1. amorphous In-Ga-Zn oxide (In:Ga:Zn = 2:3:1), O atom (bonded to 2 Ga and 1 Zn; 3.93 Å from the defect) at interstitial H (charge -1; as a hydroxyl; nearest metals Ga at 2.6 Å, Ga at 2.6 Å, Ga at 2.8 Å, Ga at 3.4 Å and Zn at 3.4 Å): r2SCAN (remark: not checked against measurements; a learned potential made the glass; it may ionize in a larger cell; metals trap two of the electrons, and in HSE06 such forms are almost never as stable as charge +1; without the cell's charged background, about 0.2 eV higher per unit of positive charge; with the core hole its sign may differ) initial-state O 1s core-level binding energy shift relative to the O average in the defect-free film 0.04 eV, ΔEB(O 1s, initial state) with respect to the same site in the defect-free cell -0.06 eV
2. alpha-gallium oxide, point defect Zn_Ga, charge state +1, 2 unpaired electrons, free-carrier scattering neglected, defect concentration 1 × 10²⁰ cm⁻³: PBEsol (partly with r2SCAN force constants) + T-matrix and Boltzmann transport (remark: the same calculation in r2SCAN missed its lab check on dopants that give free carriers; leaves out scattering by the defect's spin or reorientation; the change in the bonds probably reaches beyond the atoms calculated; sensitive to a small gap between the defect's levels) average mass-only phonon-defect scattering rate at 1.5 THz 0.0011 ns⁻¹, average mass-only phonon-defect scattering rate at 2 THz 0.0040 ns⁻¹, average mass-only phonon-defect scattering rate at 3 THz 0.031 ns⁻¹, average mass-only phonon-defect scattering rate at 4 THz 0.24 ns⁻¹, average mass-only phonon-defect scattering rate at 6 THz 0.42 ns⁻¹, average mass-only phonon-defect scattering rate at 8 THz 0.54 ns⁻¹
3. the reaction Cu(CF3C(O)CC(CF3)O)(vtms)* → Cu(vtms)* + CF3C(O)CC(CF3)O* on Al/Cu-terminated θ-CuAl2(101), vtms: vinyltrimethylsilane, SiC5H12: r2SCAN+rVV10//rev-vdW-DF2 (remark: the same calculation in rev-vdW-DF2 missed its lab check; a bond is so stretched that an adsorbate may be little more than its pieces; the saddle has no imaginary mode on a rigid slab; the top lies below the separated reactants or products) forward barrier Ea,fwd, referenced to the adsorbed reactant -0.01 eV
4. all-amorphous Al2O3-on-In3GaZn2O8 stack, Al atom (bonded to 5 O at 1.85 to 1.93 Å; 2.3 Å from the defect's centre; 0.7 Å into the amorphous Al2O3 from the interface) at an O vacancy (charge 0; 0.4 Å into the amorphous Al2O3 from the interface) in a stack: HSE06 (remark: one small model of the interface) IAO partial charge on Al in the ground state 1.19 e
5. HfZrO4 (space group Pc), Ge on Hf's site, net spin 0 μB at charge 0 and 1 μB at charge -1: HISS (remark: one charge is never the lowest (negative U); such values missed their lab check) E_rel (q = 0, from the q = -1 geometry) 2.12 eV
6. amorphous In-Ga oxide (In:Ga = 1:1), O atom (bonded to 3 In and 1 Ga; to 2 In and 1 Ga without the defect; 3.33 Å from the defect) at an O vacancy holding one H (charge -1; as H on metal; the missing O was bonded to 2 In and 1 Ga; nearest metals Ga at 1.5 Å, In at 1.8 Å, In at 2.3 Å, Ga at 3.0 Å and Ga at 3.3 Å): r2SCAN (remark: such values missed their lab check; a learned potential made the glass; it may ionize in a larger cell; metals trap two of the electrons, and in HSE06 such forms are almost never as stable as charge +1) NQCC C_Q for ¹⁷O 3.91 MHz, electric-field-gradient (EFG) asymmetry η 0.54
7. clean Si(001)-2×1, with its top two layers of Ge, band of the bend of GeH bonded to three Ge (2 modes per cell) at the reacting site after the step AsH3(g) → AsH2* + H* (at the two atoms of one dimer (bare Ge and bare Ge)), lateral cell size 2.4 nm²: PBEsol (remark: not checked against measurements; the product may have lower forms) absolute IR intensity A per cell (E-field perpendicular to the surface) 0.6 km/mol
8. O vacancy with added NH near the interface of amorphous HfO2 on amorphous In2O3, 2.4 Å into the a-In2O3 from interface 1: HISS (remark: one site in one model; shallow levels aren't counted; the passivant doesn't stay bonded at the defect; the defect moves or rebonds away from this site; includes a wider rearrangement of the stack; a more oxidized form may be more stable) equilibrium charge state for EF = E_VBM of a-In2O3 6 e
9. gas-phase reaction Ru(dmbd)(CO)2 + Si(OH)(NH2)3 → RuH(OSi(NH2)3)(dmbd)(CO)2, second reactant: a molecular model of a silanol on nitride; surface modeled: silicon nitride; dmbd: 2,3-dimethylbutadiene: ωB97M-V//ωB97X-D3(BJ) (remark: not checked against measurements; the new group bends back onto the metal, which a surface may not allow) 298 K reaction enthalpy -67.6 kJ/mol, ΔG of reaction at 100 °C and 1 bar 10.3 kJ/mol, ΔG of reaction at 200 °C and 1 bar 32.1 kJ/mol, ΔG of reaction at 300 °C and 1 bar 53.9 kJ/mol, ΔG of reaction at 400 °C and 1 bar 75.7 kJ/mol
10. In-Ga-Zn oxide (amorphous, 1:2:1 metal atomic ratio), O atom (bonded to 1 Ga and 2 Zn; to 1 In, 1 Ga and 2 Zn without the defect; 2.48 Å from the defect) at an O vacancy (charge +2; the missing O was bonded to 2 In, 1 Ga and 1 Zn; nearest metals Ga at 2.1 Å, In at 2.3 Å, Zn at 2.6 Å, In at 3.1 Å and Zn at 3.3 Å): LAK on r2SCAN geometries (remark: such values missed their lab check; a learned potential made the glass) NQCC C_Q for ¹⁷O 3.40 MHz
11. bare (10-10)-oriented AlN substrate, etch step CCl4(g) → CCl3 (on 2 Al) + Cl (on 1 Al), where the CCl3 is held only through its Cl, with no bond from its C to the surface (CCl4 breaking its C-Cl bond), periodic slab with a lateral area of 0.93 nm²: r2SCAN+rVV10 (remark: a far lower form of the product probably exists) theoretical thin-slab band gap including surface states with the products adsorbed 0.94 eV
12. complexation of aqueous [Pt(OH)4(H2O)2] by C2H3N3 to form [Pt(C2H3N3)(OH)4(H2O)] with loss of H2O, ligand, in any protonation state: 1,2,4-triazole: r2SCAN-D4/SMD//B3LYP-D4 with no outer waters (remark: not checked against measurements, and ωB97M-V/SMD's mean absolute error on binding constants is 9.3 log units) base-10 logarithm of the equilibrium constant at 25 °C 7.8
13. third transition state (TS3) on the pathway in which HF2⁻ attacks Si(GeH3)(OH)2-GeH3 (a cluster representing SiGe) in water and cleaves its Si–Ge bond, 2 further explicit waters, etchant at 1 mol/L, associative path; at this point: 3 H transfers: B3LYP-D4/C-PCM Si-Ge bond distance (bond to the leaving group) 4.118 Å, imaginary frequency magnitude 1306 cm^-1
14. HCHO adsorbed on the nitrogen-terminated (10-11) face of epsilon-phase TaN: detailed balance with unit sticking on rev-vdW-DF2 (remark: this method missed its lab check on binding energies) log₁₀ of the desorption rate coefficient in s⁻¹ at 200 °C -15.8, log₁₀ of the desorption rate coefficient in s⁻¹ at 300 °C -10.1, log₁₀ of the desorption rate coefficient in s⁻¹ at 400 °C -6.0
15. zircon-type ZrSiO4, (H_i + Y_Zr) complex, charge 0, C1 symmetry, local vibrational mode: the 3rd highest of 4, in a phonon gap: RPBE at r2SCAN's lattice (remark: its lab check passed, but had no case like this; the structure may be metastable in r2SCAN) mode frequency (harmonic) 794 cm^-1
16. tungsten (W) (space group Im-3m), ordered Ca-for-W substitution (1 per 16 W sites), neutral W15Ca supercell, space group Pm-3m, uniaxial tension along [100], transverse stresses relaxed: RPBE (remark: not checked against measurements; earlier instabilities weren't tested) ideal strength in tension (first peak of the true stress vs. strain curve) 23.7 GPa, engineering tensile strain at peak stress 13.9 %, solute-induced relative change in the host's ideal strength in tension -13.5 %
17. bare Cu(111), band of the bend of CH bonded to two C (mixed with the bend of CH bonded to two C and Cu; bend of NH bonded to C and two Cu; the 2nd highest in wavenumber of 8 such; one mode per cell) at the reacting site after the step aniline → NHPh* + H* (aniline dissociates at a bond to H), 0.9 nm² cell: PBEsol (remark: not checked against measurements; the product may have lower forms) absolute IR intensity A per cell (E-field perpendicular to the surface) 1.2 km/mol
18. In-Ga-Zn oxide (amorphous, 2:1:3 metal atomic ratio), O atom (bonded to 3 In and 1 Zn; 2.72 Å from the defect) at an O vacancy (charge 0; the missing O was bonded to 3 In and 1 Zn; nearest metals In at 2.2 Å, In at 2.3 Å, Zn at 2.4 Å, Zn at 3.2 Å and Zn at 3.2 Å): HSE06 on r2SCAN geometries (remark: such values missed their lab check; a learned potential made the glass; it may ionize in a larger cell; includes a lasting rearrangement of the glass) NQCC C_Q for ¹⁷O 3.28 MHz
19. Al6Re (space group Cmcm), (V_Al + N_i) complex, vacancy on the 8f Al site, in another hole beside the vacant site: r2SCAN defect relaxation volume (224-site supercell) 5.2 Å^3, d_min(defect–Al) 1.84 Å, separation between the N defect and the vacancy center 2.99 Å
20. 2×1-reconstructed clean Ge(001), reaction SbCl3(g) → SbCl2* + Cl* (dissociative adsorption; the two halves go to opposite ends of two neighbouring dimers) at whichever two nearby dimer atoms give the lowest path (bare Ge and bare Ge), 2.56 nm² slab cell: HSE06-D3(BJ)//r2SCAN+rVV10 (remark: not checked against measurements) reaction energy ΔE, separated reactants → product, at the most favorable site found -2.61 eV
21. rhombohedral yttrium oxyfluoride, point defect Ir_Y: r2SCAN with HSE06 band edges (remark: a charge may not be stable; the carriers may be the host's own) most positive thermodynamically stable charge state 4 e
22. reaction Rh(CH2CHCH)* → Rh* + CH2CHCH* on Al/Rh-terminated RhAl(110) precovered with 11.9 Al per nm², simulation cell of 1.01 nm² in the surface plane: optB88-vdW//rev-vdW-DF2 (remark: this method puts whole depositions too far uphill) reaction energy relative to isolated adsorbed species, without coadsorbate interactions -0.44 eV
23. 4H-silicon carbide (space group P63mc), (Cl_C + C_Si) complex, ground-state configuration in each charge state: HSE06 (remark: not checked against measurements) E_f(strained) − E_f(unstrained) for q = +1 at EF = E_VBM, hydrostatic ΔV/V0 = -1.5% 26 meV, E_f(strained) − E_f(unstrained) for q = +1 at EF = E_VBM, hydrostatic ΔV/V0 = +1.5% -31 meV, strain-induced shift in formation energy under -2% in-plane biaxial strain on (001), q = +1, EF = E_VBM 229 meV, strain-induced shift in formation energy under +2% in-plane biaxial strain on (001), q = +1, EF = E_VBM -141 meV, formation energy at -1% strain under [100] uniaxial stress relative to the unstrained crystal, charge state +1, energetically most favourable orientation, Fermi level at the valence band maximum 12 meV, formation energy at +1% strain under [100] uniaxial stress relative to the unstrained crystal, charge state +1, energetically most favourable orientation, Fermi level at the valence band maximum -54 meV
24. 2H-phase MoS2 (P63/mmc) with 4.17% Fe-for-Mo substitution (dopant concentration 7.7×10²⁰ cm⁻³), no SOC, bulk layered, periodic neutral dopants at the undoped r2SCAN+rVV10 lattice constants, mm2 site: r2SCAN on r2SCAN+rVV10 geometries (remark: not checked against measurements; another form is close in energy, and other methods may prefer it) theoretical average majority-spin in-gap impurity band energy relative to the VBM 0.59 eV, theoretical bottom of the majority-spin impurity band in the band gap, measured from the valence band maximum 0.32 eV, theoretical energy from the top of the valence band to the top of the majority-spin impurity band within the bandgap 0.84 eV, fractional occupation of the majority-spin impurity band in the band gap 0.0 %, proportion of the impurity-induced majority-spin gap states residing on iron 36 %, weight on the first coordination shell of Fe of the majority-spin impurity band (IB) within the bandgap 32 %
25. a-InZnO (In:Zn = 5:1), H that isn't a hydroxyl's at an O vacancy holding one H (charge 0; with one electron trapped on metals): LAK on r2SCAN geometries (remark: not checked against measurements; a learned potential made the glass; such forms are almost never the stable ones; most sites may ionize in a larger cell; some sites ionize in HSE06; some sites have a separate and much higher structure than the next lower charge's) average isotropic ¹H hyperfine coupling constant over 7 sites 47 MHz, ¹H isotropic hyperfine coupling a_iso (lowest of 7 sites) 15 MHz, maximum isotropic ¹H hyperfine coupling constant over 7 sites 80 MHz, site-to-site variation in the isotropic ¹H hyperfine coupling (1σ, 7 sites) 26 MHz
26. transition state 2 in the aqueous-phase scission of the Si-Si bond of Si(OH)3-Si(SiH3)3, a cluster model of Si, by HF, 3 further explicit waters, etchant at 1 mol/L, associative path; at this point: Si-Si breaks: ωB97M-V/SMD//B3LYP-D4 Si-Si Wiberg bond order (bond to the leaving group) 0.26, central Si atomic charge (IAO) 1.90 e, IAO atomic charge on the departing Si atom -0.55 e
27. oxidative addition MoCl4(g) + H2S(g) → MoH(SH)Cl4(g): ωB97X-D3(BJ) (remark: a species has a lower, rearranged form; the bond is only partly broken in the product) ΔS of reaction at 1 bar and 298 K -151.6 J/(mol K), zero-point vibrational energy contribution to the heat of reaction 9.4 kJ/mol
28. In-Ga-Zn oxide (amorphous, 1:1:2 metal atomic ratio), In atom (bonded to 5 O; to 6 O without the defect; 2.62 Å from the defect) at two interstitial H from a split H2 (charge 0; as one H on metal and a hydroxyl; the metals nearest to either H are Zn at 1.6 Å, Zn at 2.5 Å, In at 2.6 Å, In at 2.6 Å and In at 2.8 Å): LAK on r2SCAN geometries (remark: such values missed their lab check, which had only other elements; a learned potential made the glass) ¹¹⁵In NQCC (C_Q) -175 MHz
29. clean Ge(001)-2×1, strained by −3.0% in its plane, neutral N atom on Ge's site, 1.20 nm² cell: r2SCAN+rVV10 (remark: this method missed its lab check; includes a rearrangement of the surface; may include the trapping of the dopant's carrier) E_seg(9→2), negative = favourable -1.21 eV, segregation energy from layer 9 to layer 3 (beneath a dimer row), negative if favorable -1.25 eV
30. h-BN (space group P63/mmc), vacancy of B, net spin 1 μB at charge -2 and 0 μB at charge -3, in a metastable form at charge -2: DD-r2SCAN (remark: an unsure charge correction; such values missed their lab check) photon energy of vertical emission on electron capture at charge -2, if radiative 1.05 eV, vertical absorption energy for exciting an electron from the defect at charge -3 to the conduction band 3.29 eV, vertical emission energy for radiative hole capture at charge state -3 3.45 eV, optical ionization energy (vertical) for hole detrapping from charge -2 5.69 eV
31. added Bi atom in a-Ta50Si20N30, initial guess: largest voids, structure relaxed, mean across sites: RPBE on r2SCAN geometries (remark: the same calculation in r2SCAN missed its lab check; a learned potential made the glass; single hops understate the barrier to diffusion) min Em (single hop) 2.39 eV
32. amorphous In-Ga-Zn oxide (In:Ga:Zn = 1:1:4), Ga atom (bonded to 4 O; 3.80 Å from the defect) at an O vacancy holding one H (charge -1; as H on metal; the missing O was bonded to 1 In and 2 Zn; nearest metals Zn at 1.6 Å, Zn at 1.8 Å, In at 1.8 Å, In at 2.8 Å and Zn at 2.8 Å): r2SCAN (remark: not checked against measurements; a learned potential made the glass; metals trap two of the electrons, and in HSE06 such forms are almost never as stable as charge +1; without the cell's charged background, about 0.2 eV higher per unit of positive charge; with the core hole its sign may differ) initial-state Ga 1s core-level binding energy shift relative to the Ga average in the defect-free film 0.11 eV, ΔEB(Ga 1s, initial state) with respect to the same site in the defect-free cell 0.07 eV